First-principles data

Task: estimate the r2SCAN meta-GGA result for Mn3TeS2 (Ibam, #72).
Answer: max. atomic moment 4.29 μ_B, net magnetization 0.00 T and energy advantage of parallel spin alignment over the best alternative arrangement -160.3 meV per magnetic atom

Task: estimate the r2SCAN meta-GGA result for TiNbNi2 (P3m1, #156) (remark: the magnetic order is undecided).
Answer: max. atomic moment 0.62 μ_B, net magnetization 0.33 T, spin polarization ratio at the Fermi energy (absolute value) 1 % and energy advantage of parallel spin alignment over the best alternative arrangement 0.0 meV per magnetic atom

Q: What does r2SCAN meta-GGA give for Cu2IrO4 (P-1)?
A: The max. atomic moment is 0.56 μ_B, the net magnetization is 0.01 T, the spin polarization ratio at the Fermi energy (absolute value) is 1 % and the energy advantage of parallel spin alignment over the best alternative arrangement is -66 meV per magnetic atom.

Task: estimate the r2SCAN+rVV10 result for Mn4Fe3Sb3 (P-3m1).
Answer: max. atomic moment 3.92 μ_B, net magnetization 1.50 T, spin polarization ratio at the Fermi energy (absolute value) 38 % and energy advantage of parallel spin alignment over the best alternative arrangement 5 meV per magnetic atom